First-principles data

Compound  Symmetry  Method  Real part ε$_{1}$ of the complex permittivity for 633 nm light  Imaginary part of the dielectric constant at a wavelength of 633 nm
calcium rhodium tin silicide (Ca$_{3}$Rh$_{9}$Sn$_{3}$Si$_{2}$)  P-62m, hexagonal  r2SCAN meta-GGA  1.1  19
intermetallic ZrNiAuAl  P-6m2, hexagonal  r2SCAN meta-GGA  15  14
Te  Pnnm  r2SCAN+rVV10  0.23  14
Ca2Ir4GeSi3  P-4m2  r2SCAN meta-GGA  -4.4  17
intermetallic Sc$_{3}$Zr$_{2}$Zn$_{3}$  Immm, orthorhombic  r2SCAN meta-GGA  1.5  21
intermetallic Cu$_{2}$Au$_{2}$Sn  P4/mbm, tetragonal  r2SCAN meta-GGA  -19  19
intermetallic BaIr$_{4}$Sn$_{6}$  I-42m, tetragonal  r2SCAN meta-GGA  21  15
MgZn  Pmma  r2SCAN meta-GGA  -32  21
CrSb$_{2}$F  I4/mmm, tetragonal  r2SCAN meta-GGA  -2.2  26
intermetallic CaLaGa$_{3}$  Cmcm, orthorhombic  r2SCAN meta-GGA  5.5  19
intermetallic PdCuAuGa  Pmmm, orthorhombic  r2SCAN meta-GGA  -4.9  15
intermetallic MgPt$_{3}$  I4/mmm, tetragonal  r2SCAN meta-GGA  -6.9  28